Computed values

compound	space group	functional	result
Ge3Pb5O8	Imm2, no. 44	HSE06	theoretical minimum direct band gap 1.712 eV
CaLaTa2O6	Fm-3m, no. 225	r²SCAN	volume 13.0 Å³/atom